DFT results

Compound; Space group; System; Theory; Remark; Result
Pt; Fm-3m; adsorbed S* on the (111) facet, stepped (557) without reconstruction, close-packed A step with fourfold microfacet, 13.6 Å terrace width, 8.3 Å of step per S; RPBE on rescaled PBEsol geometries; not checked against measurements; "step binding energy (most stable step site vs. most stable terrace site, positive if the step is favored) 0.15 eV; change in step formation energy per unit length when S moves from a terrace site to a step site -18 meV/Å; dilute-limit Boltzmann estimate of log10(best step site occupancy/best terrace site occupancy) at 25 °C 2.5; dilute-limit Boltzmann estimate of log10(best step site occupancy/best terrace site occupancy) at 200 °C 1.6; dilute-limit Boltzmann estimate of log10(best step site occupancy/best terrace site occupancy) at 400 °C 1.1"
Cu; Fm-3m; Sn impurity on the (111) surface, unreconstructed stepped (332) surface with 11.7 Å wide terraces separated by close-packed, {111}-microfaceted B steps, one Sn every 7.6 Å along the step direction; RPBE on rescaled PBEsol geometries; "not checked against measurements; sensitive to the k-mesh"; "step binding energy (most stable step site vs. most stable terrace site, positive if the step is favored) 0.20 eV; change in step formation energy per unit length when Sn moves from a terrace site to a step site -25 meV/Å; dilute-limit Boltzmann estimate of log10(best step site occupancy/best terrace site occupancy) at 25 °C 3.3; dilute-limit Boltzmann estimate of log10(best step site occupancy/best terrace site occupancy) at 200 °C 2.1; dilute-limit Boltzmann estimate of log10(best step site occupancy/best terrace site occupancy) at 400 °C 1.5"
Ru; P63/mmc; Ag impurity on the (0001) surface, B ledge (close-packed, triangular-microfacet riser) in an alternating A/B step train on the (01-19) vicinal plane, not reconstructed, 10.5 Å mean terrace width, one Ag for each 8.1 Å of ledge; RPBE on rescaled PBEsol geometries; "not checked against measurements; a single point with large forces left, so relaxing it would change the energy"; "step binding energy (most stable step site vs. most stable terrace site, positive if the step is favored) 0.28 eV; change in step formation energy per unit length when Ag moves from a terrace site to a step site -35 meV/Å; dilute-limit Boltzmann estimate of log10(best step site occupancy/best terrace site occupancy) at 25 °C 4.8; dilute-limit Boltzmann estimate of log10(best step site occupancy/best terrace site occupancy) at 200 °C 3.0; dilute-limit Boltzmann estimate of log10(best step site occupancy/best terrace site occupancy) at 400 °C 2.1"